Simulation summary

[HISS] GeO2/Ge(110) interface with a nearby oxygen vacancy, 0.3 Å into the amorphous GeO2 from interface 1, at a site bonded to 2 Ge, Fermi level at the VBM of Ge, against O2 molecules (remark: one site in one model; the carrier is trapped on other atoms nearby; not checked against measurements): formation energy (q = -1) = 5.66 eV